crystal; case; theory; remark; A_iso(⁶³Cu) [MHz]
wurtzite zinc monoxide; Cu_Zn–Ga_Zn center, charge +1, spin 1/2, about C1 symmetry, nucleus: Cu with 4 O at 1.91 to 2.20 Å, part of the defect and with the most spin; DD-PBE0 on HSE06 geometries; "transition-metal guests' couplings missed their lab check; much of the isotropic part may be the PAW potential's error; the orbital term is left out, and may be large"; -238